When KYS2 (R-3m) is calculated with rSCAN, the m_e* is 0.57 mₑ.
When copper indium scandium oxide (Cu2InScO4) (P2/m, no. 10) is calculated with DFT-PBEsol, the m_e* is 0.66 mₑ.
We ran AM05 on gallium aluminum nitride (GaAl3N4) (C2/m, no. 12) and found that its m_e* is 0.38 mₑ.
We ran DFT-PBEsol on GeSiN2O (Cm) (-1% biaxial strain in the (001) plane) and found that its m_e* is 0.45 mₑ.
When ScGe2SbSe5 (P3m1, no. 156) is calculated with DFT-PBE (remark: doubtful), the m_e* is 0.58 mₑ.
When rutile zinc(II) fluoride (P4_2/mnm, no. 136) (+2.4% biaxial (001) strain at constant perpendicular cell length) is calculated with DFT-PBE, the m_e* is 0.44 mₑ.
When tungsten molybdenum telluride (WMoTe4) (P-6m2, no. 187) (at p = 4.5 GPa) is calculated with r2SCAN+rVV10, the m_e* is 0.40 mₑ.
We ran revPBE+D3(BJ) on Al4Se3S (P3m1, no. 156) (biaxial ε_∥ = +1.5%, (0001) plane) and found that its m_e* is 0.72 mₑ.
We ran DFT-PBEsol on lead tungsten oxide (PbWO5) (I4mm, no. 107) and found that its m_e* is 0.54 mₑ.
When NaPb2O6I (Fm-3m) is calculated with DFT-PBE, the m_e* is 0.76 mₑ.
When Pb2HfTiO6 (I4mm) (-2% biaxial strain in the (100) plane) is calculated with RPBE, the m_e* is 0.47 mₑ.
When KCaZrNbO6 (F-43m, no. 216) is calculated with DFT-PBEsol, the m_e* is 0.47 mₑ.
When SnO2 (I41/amd) (on the lattice of TiO2) is calculated with DFT-PBE, the m_e* is 0.31 mₑ. In the lab, unstrained SnO2 (P42/mnm) shows an electron mass of 0.3 m_e (density-of-states).
When PtBrCl (Cc) (+1.5% biaxial strain in the (010) plane, other dimensions held) is calculated with rev-vdW-DF2, the m_e* is 0.60 mₑ.
When BST 50/50 (P4/mmm, no. 123) (biaxial ε_∥ = +2.4%, (100) plane) is calculated with revPBE, the m_e* is 0.65 mₑ.
We ran DFT-PBEsol on indium gallium oxide (In3GaO6) (R3, no. 146) (biaxial ε_∥ = -0.8%, (0001) plane) and found that its m_e* is 0.17 mₑ.
When potassium gold sulfide (KAuS) (Cmcm, no. 63) (uniaxial strain ∥ [001]: -2.4%, transverse dimensions constant) is calculated with AM05, the m_e* is 0.49 mₑ.
When HfZrGe2O8 (I-4) (+1.5% biaxial strain in the (001) plane) is calculated with DFT-PBEsol, the m_e* is 0.87 mₑ.
We ran PBE+D3(BJ) on Si3GeN4SeO (P1, no. 1) (+1.5% biaxial (100) strain at constant perpendicular cell length) and found that its m_e* is 0.45 mₑ.
We ran DFT-PBEsol on Mg2GeO2S2 (Cm) (+2.4% biaxial strain in the (001) plane, other dimensions held) and found that its m_e* is 0.27 mₑ.
We ran DFT-PBE on Ba2TiSnO6 (P4/mmm) (+3% uniaxial strain along [110]) and found that its m_e* is 0.71 mₑ.
We ran GFN1-xTB (tight binding) on GeSiC2 (P-4m2, no. 115) and found that its m_e* is 0.38 mₑ.
When LiBaLaTeO6 (F-43m, no. 216) (at p = 4 GPa) is calculated with DFT-PBEsol, the m_e* is 1.07 mₑ.
When alpha-BIBO (C2, no. 5) is calculated with DFT-PBEsol, the m_e* is 0.95 mₑ.
When YSc2Al3N6 (C2/m) (-2% biaxial strain in the (001) plane) is calculated with DFT-PBEsol, the m_e* is 0.33 mₑ.
We ran DFT-r2SCAN on gallium aluminum antimonide (GaAlSb2) (R3m, no. 160) and found that its m_e* is 0.05 mₑ.
When a 2D slab of Bi2Te2S (+3.6% uniaxial strain along the shortest lattice vector, other dimensions fixed) is calculated with PW91, the m_e* is 0.09 mₑ.
When trigonal Se (P3121) (+1% biaxial strain in the (0001) plane) is calculated with r2SCAN+D3(BJ), the m_e* is 0.24 mₑ.
We ran DFT-PBEsol on MgZnSSe (P3m1) and found that its m_e* is 0.17 mₑ.
When GeSiS2Se2 (C2, no. 5) (-0.5% uniaxial strain parallel to [001]) is calculated with DFT (LDA), the m_e* is 0.47 mₑ.
When Zr2S3Se (P3m1, no. 156) is calculated with vdW-DF-C09, the m_e* is 0.62 mₑ.
When a sheet of Bi2Sb4Te9 (-2% biaxial strain in its plane) is calculated with DFT-PBE, the m_e* is 0.10 mₑ.